crystal  case  theory  remark  result
In-Ga-Zn oxide (amorphous, 1:3:2 metal atomic ratio)  O atom (bonded to 2 In and 1 Ga; 3.19 Å from the defect) at an O vacancy with one H 2.1 Å away (charge -1; as H on metal; the missing O was bonded to 1 In, 1 Ga and 1 Zn; the metals nearest to the vacant site are Zn at 1.5 Å, Ga at 1.6 Å, In at 2.4 Å, Ga at 3.1 Å and Zn at 3.3 Å)  LAK on r2SCAN geometries  such values missed their lab check; a learned potential made the glass; the structure isn't a minimum in HSE06; metals trap two of the electrons, and in HSE06 such forms are almost never as stable as charge +1  C_Q(¹⁷O) 4.72 MHz
amorphous In-Zn-O with In:Zn = 5:1  O atom (bonded to 3 In and 1 Zn; 3.72 Å from the defect) at an O vacancy (charge +2; the missing O was bonded to 3 In; nearest metals In at 1.9 Å, In at 2.0 Å, In at 2.2 Å, In at 3.7 Å and In at 3.9 Å)  r2SCAN  such values missed their lab check; a learned potential made the glass  C_Q(¹⁷O) 2.73 MHz; electric-field-gradient (EFG) asymmetry η 0.14
In2O3 in the amorphous phase  O atom (bonded to 3 In; 3.15 Å from the defect) at an O vacancy with one H 2.5 Å away (charge -1; as H on metal; the missing O was bonded to 3 In; the metals nearest to the vacant site are In at 1.7 Å, In at 2.0 Å, In at 2.5 Å, In at 3.3 Å and In at 4.0 Å)  HSE06 on r2SCAN geometries  such values missed their lab check; a learned potential made the glass; it may ionize in a larger cell; metals trap two of the electrons, and in HSE06 such forms are almost never as stable as charge +1  C_Q(¹⁷O) 4.71 MHz
In-Ga-Zn oxide (amorphous, 2:1:2 metal atomic ratio)  O atom (neighbours Ga at 1.85 Å (which has 4 O), Zn at 2.04 Å (4 O), In at 2.07 Å (5 O); 1.38 Å from the defect) at an O vacancy (charge +2; the missing O was bonded to 2 In and 1 Ga; nearest metals Ga at 2.0 Å, In at 2.4 Å, In at 2.4 Å, Zn at 3.1 Å and Ga at 3.3 Å)  r2SCAN  such values missed their lab check; a learned potential made the glass  C_Q(¹⁷O) 4.23 MHz; electric-field-gradient (EFG) asymmetry η 0.50
amorphous In-Ga-Zn oxide (In:Ga:Zn = 2:3:1)  O atom (bonded to 1 In and 2 Ga; 3.76 Å from the defect) at interstitial H (charge -1; as a hydroxyl; nearest metals Zn at 2.4 Å, In at 2.5 Å, In at 2.5 Å, Ga at 2.7 Å and Ga at 2.7 Å)  r2SCAN  such values missed their lab check; a learned potential made the glass; metals trap two of the electrons, and in HSE06 such forms are almost never as stable as charge +1  C_Q(¹⁷O) 3.87 MHz; electric-field-gradient (EFG) asymmetry η 0.61
amorphous Ga-Zn-O with Ga:Zn = 2:1  O atom (bonded to 2 Ga and 1 Zn at 1.82 to 1.97 Å), non-defective cell, melt-quench realization 4  r2SCAN  such values missed their lab check; a learned potential made the glass  C_Q(¹⁷O) 6.06 MHz; electric-field-gradient (EFG) asymmetry η 0.29
amorphous In-Ga-O with In:Ga = 1:2  O atom (bonded to 3 Ga at 1.80 to 2.22 Å), non-defective cell, melt-quench realization 3  HSE06 on r2SCAN geometries  such values missed their lab check; a learned potential made the glass  C_Q(¹⁷O) 5.16 MHz
In-Ga-Zn oxide (amorphous, 1:3:6 metal atomic ratio)  O atom (bonded to 1 Ga and 3 Zn; 3.39 Å from the defect) at an O vacancy holding one H (charge -1; as H on metal; the missing O was bonded to 4 Zn; nearest metals Zn at 1.6 Å, Zn at 1.8 Å, Zn at 1.8 Å, Zn at 2.3 Å and Zn at 3.1 Å)  HSE06 on r2SCAN geometries  such values missed their lab check; a learned potential made the glass; metals trap two of the electrons, and in HSE06 such forms are almost never as stable as charge +1  C_Q(¹⁷O) 2.69 MHz
amorphous Ga-Zn-O with Ga:Zn = 1:2  O atom (bonded to 3 Ga; 3.73 Å from the defect) at interstitial H (charge +1; as a hydroxyl; nearest metals Ga at 2.5 Å, Zn at 2.5 Å, Zn at 2.8 Å, Ga at 3.0 Å and Zn at 3.3 Å)  r2SCAN  such values missed their lab check; a learned potential made the glass; includes a lasting rearrangement of the glass  C_Q(¹⁷O) 6.11 MHz; electric-field-gradient (EFG) asymmetry η 0.35
amorphous Ga-Zn oxide (Ga:Zn = 1:1)  O atom (bonded to 3 Ga; 2.97 Å from the defect) at an O vacancy holding one H (charge +1; as H on metal; the missing O was bonded to 1 Ga and 2 Zn; nearest metals Zn at 1.6 Å, Zn at 1.9 Å, Ga at 2.8 Å, Ga at 3.2 Å and Ga at 3.4 Å)  HSE06 on r2SCAN geometries  such values missed their lab check; a learned potential made the glass; includes a lasting rearrangement of the glass  C_Q(¹⁷O) 4.96 MHz
amorphous In-Zn-O with In:Zn = 1:2  O atom (bonded to 1 In and 3 Zn; 3.64 Å from the defect) at interstitial H (charge -1; as H on metal; nearest metals Zn at 1.8 Å, In at 2.0 Å, In at 2.1 Å, Zn at 2.9 Å and Zn at 2.9 Å)  LAK on r2SCAN geometries  such values missed their lab check; a learned potential made the glass; usually not the lowest form at this charge; includes a lasting rearrangement of the glass; the sign means little, as η is near 1  C_Q(¹⁷O) -2.09 MHz
amorphous In-Zn-O with In:Zn = 1:1  O atom (bonded to 1 In and 3 Zn at 1.91 to 2.19 Å), non-defective cell, melt-quench realization 7  HSE06 on r2SCAN geometries  such values missed their lab check; a learned potential made the glass  C_Q(¹⁷O) -2.77 MHz
amorphous In-Zn-O with In:Zn = 1:3  O atom (bonded to 4 Zn; 3.07 Å from the defect) at an O vacancy holding two H (charge 0; as two H on metals; the missing O was bonded to 4 Zn; nearest metals Zn at 1.7 Å, Zn at 2.0 Å, Zn at 2.5 Å, Zn at 3.1 Å and Zn at 3.4 Å)  r2SCAN  such values missed their lab check; a learned potential made the glass; includes a lasting rearrangement of the glass  C_Q(¹⁷O) 1.50 MHz; electric-field-gradient (EFG) asymmetry η 0.54
amorphous In-Zn-O with In:Zn = 2:1  O atom (bonded to 3 In and 1 Zn; 3.81 Å from the defect) at interstitial H (charge -1; as H on metal; nearest metals Zn at 1.8 Å, In at 1.9 Å, Zn at 2.3 Å, Zn at 2.9 Å and In at 3.5 Å)  HSE06 on r2SCAN geometries  such values missed their lab check; a learned potential made the glass; usually not the lowest form at this charge; the sign means little, as η is near 1  C_Q(¹⁷O) 3.09 MHz
In-Ga-Zn oxide (amorphous, 4:1:1 metal atomic ratio)  O atom (bonded to 4 In; 3.81 Å from the defect) at an O vacancy holding one H (charge -1; as H on metal; the missing O was bonded to 4 In; nearest metals In at 1.6 Å, In at 2.0 Å, In at 2.3 Å, In at 2.7 Å and In at 3.8 Å)  LAK on r2SCAN geometries  such values missed their lab check; a learned potential made the glass; it may ionize in a larger cell; metals trap two of the electrons, and in HSE06 such forms are almost never as stable as charge +1  C_Q(¹⁷O) -1.61 MHz
amorphous In-Ga oxide (In:Ga = 3:1)  O atom (bonded to 3 In and 1 Ga at 1.86 to 2.40 Å), defect-free, quenched sample 7  HSE06 on r2SCAN geometries  such values missed their lab check; a learned potential made the glass  C_Q(¹⁷O) -3.07 MHz
amorphous In-Ga-O with In:Ga = 2:1  O atom (bonded to 3 In at 2.06 to 2.12 Å), non-defective cell, melt-quench realization 7  HSE06 on r2SCAN geometries  such values missed their lab check; a learned potential made the glass  C_Q(¹⁷O) 6.11 MHz
amorphous Ga-Zn-O with Ga:Zn = 5:1  O atom (bonded to 3 Ga; 3.60 Å from the defect) at interstitial H (charge +1; as a hydroxyl; nearest metals Ga at 2.5 Å, Ga at 2.6 Å, Ga at 2.6 Å, Ga at 2.7 Å and Ga at 3.3 Å)  HSE06 on r2SCAN geometries  such values missed their lab check; a learned potential made the glass; includes a lasting rearrangement of the glass  C_Q(¹⁷O) -4.88 MHz
amorphous In-Ga-O with In:Ga = 1:1  O atom (bonded to 3 In; 2.70 Å from the defect) at interstitial H (charge -1; as a hydroxyl; nearest metals Ga at 2.6 Å, In at 2.7 Å, In at 2.9 Å, In at 2.9 Å and Ga at 2.9 Å)  LAK on r2SCAN geometries  such values missed their lab check; a learned potential made the glass; metals trap two of the electrons, and in HSE06 such forms are almost never as stable as charge +1  C_Q(¹⁷O) -3.54 MHz
amorphous In-Ga-O with In:Ga = 1:5  O atom (bonded to 1 In and 2 Ga; 3.74 Å from the defect) at interstitial H (charge +1; as a hydroxyl; nearest metals Ga at 2.4 Å, Ga at 2.6 Å, Ga at 2.9 Å, Ga at 2.9 Å and In at 3.1 Å)  r2SCAN  such values missed their lab check; a learned potential made the glass; includes a lasting rearrangement of the glass  C_Q(¹⁷O) 4.80 MHz; electric-field-gradient (EFG) asymmetry η 0.30
In-Ga-Zn oxide (amorphous, 3:1:1 metal atomic ratio)  O atom (bonded to 3 In at 2.10 to 2.16 Å), non-defective cell, melt-quench realization 8  HSE06 on r2SCAN geometries  such values missed their lab check; a learned potential made the glass  C_Q(¹⁷O) 5.12 MHz
Ga2O3 in the amorphous phase  O atom (bonded to 3 Ga; 3.63 Å from the defect) at interstitial H (charge +1; as a hydroxyl; nearest metals Ga at 2.3 Å, Ga at 2.4 Å, Ga at 2.7 Å, Ga at 2.7 Å and Ga at 3.0 Å)  r2SCAN  such values missed their lab check; a learned potential made the glass  C_Q(¹⁷O) 4.90 MHz; electric-field-gradient (EFG) asymmetry η 0.41
In-Ga-Zn oxide (amorphous, 1:4:1 metal atomic ratio)  O atom (bonded to 1 In, 2 Ga and 1 Zn; 2.30 Å from the defect) at an O vacancy (charge +2; the missing O was bonded to 1 In, 1 Ga and 1 Zn; nearest metals Ga at 2.0 Å, Zn at 2.3 Å, In at 2.8 Å, Ga at 3.1 Å and Zn at 3.1 Å)  LAK on r2SCAN geometries  such values missed their lab check; a learned potential made the glass; includes a lasting rearrangement of the glass  C_Q(¹⁷O) 2.36 MHz
In-Ga-Zn oxide (amorphous, 10:1:1 metal atomic ratio)  O atom (bonded to 1 In and 3 Zn; to 2 In and 2 Zn without the defect; 3.12 Å from the defect) at an O vacancy holding one H (charge -1; as H on metal; the missing O was bonded to 4 In; nearest metals In at 2.0 Å, In at 2.4 Å, Zn at 2.6 Å, In at 2.8 Å and In at 2.8 Å)  r2SCAN  such values missed their lab check; a learned potential made the glass; it may ionize in a larger cell; metals trap two of the electrons, and in HSE06 such forms are almost never as stable as charge +1; includes a lasting rearrangement of the glass  C_Q(¹⁷O) -0.78 MHz; electric-field-gradient (EFG) asymmetry η 0.68